Calculated properties

| formula | space group | system | functional | remark | result |
|---|---|---|---|---|---|
| Sn2FeLiO6 | C2/c, no. 15 | substitutional ruthenium impurity at the iron site (Ru_Fe), substituted fraction x = 1/4 | HSE06 | not the ground state; doubtful: it includes the strain energy of another functional's geometry | substitution energy 2.7 eV |
| MoZr2Ge6 | C222, no. 21 | - | r2SCAN+SOC | doubtful: it includes the strain energy of another functional's geometry | E_form -0.4 eV per atom |
| ScLa2Mg5(100) | I4/mmm, no. 139 | 5.0 Å thick layer | r2SCAN | doubtful: the cells may differ in a second way, such as a distortion that only some of them made, so their differences needn't come from the stated change | WF 3.4 eV |
| Rh2NdP2 | P4/nmm, no. 129 | - | LDA | - | magnetic moment 0.7 μ_B/atom |
| Sn2Pt2SSe7 | Cm | sheet, 1 layer | rVV10 | - | calculated bandgap energy 0.8 eV |
| Cr2CoTe4(110) | C2/m, no. 12 | 11.2 Å thick layer | r2SCAN+rVV10 | - | magnetic moment 1.1 μ_B/atom |
| AlPtCo5W | Amm2, no. 38 | - | r2SCAN | - | unit cell dimension a 4.148 Å; b lattice parameter 5.441 Å; unit-cell parameter c 8.639 Å; mass per unit volume 11.93 g/cm^3; ⟨d_NN⟩ 2.478 Å; mean nearest-neighbour (NN) distance of tungsten for a coordination number of 12 2.600 Å |
| BiIrY | P31m, no. 157 | - | r2SCAN | - | unit cell dimension a 7.610 Å; unit-cell parameter c 4.018 Å |
| Rh6In3B2Sn2 | P-62m, no. 189 | neutral missing rhodium atom (v_Rh), 26-atom simulation cell, with respect to the elemental phases | r2SCAN | - | ΔE_f 1.9 eV |
| FeSi2 | Cmce, no. 64 | substitutional chromium impurity at the iron site (Cr_Fe) (site 2 of 2), substituted fraction x = 1/8 | vdW-DF2 | - | substitution energy 1.3 eV |
| AlPdMgBa(11-20) | R3m, no. 160 | 4.5 Å thick layer | mBEEF | - | electronic DOS in a window of about ±0.2 eV centered on the Fermi energy 0.986 states/eV per atom |
| SnPdHf | P63mc, no. 186 | neutral hydrogen interstitial (H_i), 36-atom simulation cell, with respect to the elemental phases | HSE06 | doubtful: it includes the strain energy of another functional's geometry | ΔE_f 0.8 eV |
| B20 NiSi | P213, no. 198 | substitutional ruthenium impurity at the silicon site (Ru_Si), substituted fraction x = 1/16 | PBEsol | - | electronic DOS in a window of about ±0.4 eV centered on the Fermi energy 0.371 states/eV per atom |
| Mo8W2Nb | C2/m, no. 12 | - | BLYP | - | electronic DOS in a window of about ±0.4 eV centered on the Fermi energy 0.610 states/eV per atom |
| SnTi2ZrSe8 | C2/m, no. 12 | - | r2SCAN+D3(BJ) | - | calculated bandgap energy 0.0 eV |
| K4Mg4As2BiSb | I4mm, no. 107 | - | r2SCAN | - | Hill-averaged shear modulus G_H 17.47 GPa; Young's modulus (Voigt–Reuss–Hill average) 42.90 GPa; energy of mixing ΔE_mix (reference states: K2Mg2AsBi and K2Mg2AsSb, both in space group P4mm) 0.394 meV/atom; polycrystalline Poisson's ratio ν (Hill average) 0.228; polycrystalline longitudinal sound velocity 3.809 km s⁻¹; polycrystalline transverse sound velocity 2.261 km s⁻¹ |
| Ga3RhY3Si2 | P-62m, no. 189 | - | PET-OMat-S (machine-learned potential) | - | Hill-averaged shear modulus G_H 59.05 GPa; Young's modulus (Voigt–Reuss–Hill average) 145.6 GPa; elastic stiffness coefficient c11 146.9 GPa; elastic stiffness coefficient c12 44.94 GPa; elastic stiffness coefficient c13 66.50 GPa; elastic stiffness coefficient c33 176.8 GPa |
| Cu7LaO12 | Im-3, no. 204 | substitutional cadmium impurity at the copper site (Cd_Cu) (6-fold site), substituted fraction x = 1/14 | optPBE-vdW | doubtful: it includes the strain energy of another functional's geometry | substitution energy 0.1 eV |
| Al4GaN2As3(11-20) | R3m, no. 160 | 7.3 Å thick layer | r2SCAN+rVV10+SOC | doubtful: the cells may differ in a second way, such as a distortion that only some of them made, so their differences needn't come from the stated change | calculated E_g (direct) 1.782 eV |
| Pt7Co | Fm-3m, no. 225 | substitutional copper impurity at the cobalt site (Cu_Co), substituted fraction x = 1/4 | r2SCAN | doubtful | electronic DOS in a window of about ±0.4 eV centered on the Fermi energy 1.005 states/eV per atom; DOS spin polarization near E_F -11.76 %; total spin moment m_s of the cell 12.62 μB |
| FeNb2Ta3 | Cmmm, no. 65 | neutral tantalum-on-niobium antisite (Ta_Nb), simulation box of 24 atoms | r2SCAN | - | electronic DOS in a window of about ±0.4 eV centered on the Fermi energy 1.034 states/eV per atom; DOS spin polarization near E_F 7.14 %; largest local magnetic moment (spin contribution) 1.885 μB |
| PdFr2H6(110) | Fm-3m, no. 225 | 12.8 Å thick layer | HSE06 | - | calculated bandgap energy 4.3 eV |
| CrTaN(10-10) | P31m, no. 157 | 4.4 Å thick layer | PBEsol | - | calculated bandgap energy 0.0 eV |
| Ga5InP3As3 | Pmm2, no. 25 | neutral phosphorus-on-gallium antisite (P_Ga) (next to 3 As and 1 P), 24-atom simulation cell, with respect to the elemental phases | PBEsol | doubtful | ΔE_f 2.3 eV |
| AlRh3 | P4/mbm, no. 127 | neutral missing rhodium atom (v_Rh) (13-fold site), aluminum-rich, 32 atoms/cell | HSE06 | doubtful: it includes the strain energy of another functional's geometry | ΔE_f 1.6 eV |
| ZnMg2O3 | - | film with its surfaces parallel to the (001) planes, film thickness ~13 Å, {100}-oriented with respect to the parent cubic axes | LDA | - | EA 3.9 eV |
| W6V7(10-11) | R-3m, no. 166 | 12.6 Å thick layer | HSE06 | - | calculated bandgap energy 0.0 eV |
| RuMoNb2 | P4/mmm, no. 123 | neutral molybdenum-on-ruthenium antisite (Mo_Ru), 32-atom simulation cell, with respect to the elemental phases | r2SCAN+SOC | doubtful: it includes the strain energy of another functional's geometry | ΔE_f 0.3 eV |
| Sn2Sr2SeS3 | Cm, no. 8 | - | HSE06 | - | mean nearest-neighbour (NN) distance of sulfur for a coordination number of 6 3.022 Å; mean nearest-neighbour (NN) distance of selenium for a coordination number of 6 3.052 Å |
| wolframite-type WMgO4 | - | substitutional selenium impurity at the oxygen site (Se_O) (next to 1 W), substituted fraction x = 1/16 | HSE06 | - | substitution energy 5.2 eV |
| CuAuSr2(100) | P21/m, no. 11 | 11.5 Å thick layer | r2SCAN+SOC | doubtful: it includes the strain energy of another functional's geometry | E_surf 0.6 J m-2 |
| CaNiIn2 | - | (001) film, about 8 Å thick, with Cd for the outermost In | r2SCAN | - | electronic DOS in a window of about ±0.2 eV centered on the Fermi energy 0.482 states/eV per atom |